Simulation summary

Experimentally, HfTiO4 (orthorhombic, Pbcn) has an optical gap of 3.42 eV (nanostructure, nanocrystalline sputtered film, allowed indirect transition, optical transmission). At the DFT-LDA level, the (100) surface plane of HfTiO4 (hafnium titanate) in I-4m2 (7.8 Å thick) shows a theoretical band gap of 3.0 eV.